transition-state theory on rev-vdW-DF2//r²SCAN+rVV10 gives Mo(CO)6 adsorbed on a full inhibitor layer of pyridine (bound by pyridine → C5H4N* + ½ H2; 4.7 per nm²), less one molecule per cell, on W (110), bare (1.48 nm² cell) (remark: not checked against measurements; with estimated vibrations) a Arrhenius activation energy of molecular desorption (250 °C) of 0.61 eV, a log10 of the rate constant of molecular desorption in s⁻¹ (150 °C) of 9.2, a log10 of the rate constant of molecular desorption in s⁻¹ (250 °C) of 10.6 and a log10 of the rate constant of molecular desorption in s⁻¹ (350 °C) of 11.5.
transition-state theory on r²SCAN+rVV10 predicts that tetrakis(dimethylamido)hafnium adsorbed on a full inhibitor layer of tris(dimethylamino)(methyl)silane (bound by SiMe(NMe2)3 + H* → SiC5H15N2* + C2H7N; 1.4 per nm²), less one molecule per cell, on a-SiO₂ (4.1 OH/nm²) (1.45 nm² cell) (remark: not checked against measurements; one patch of a glass that a learned potential made; the slab has a lower form; with estimated vibrations) has a Arrhenius activation energy of molecular desorption (250 °C) of 1.13 eV, a log10 of the prefactor of molecular desorption in s⁻¹ (250 °C) of 19.1, a log10 of the rate constant of molecular desorption in s⁻¹ (150 °C) of 5.6, a log10 of the rate constant of molecular desorption in s⁻¹ (250 °C) of 8.2 and a log10 of the rate constant of molecular desorption in s⁻¹ (350 °C) of 9.9.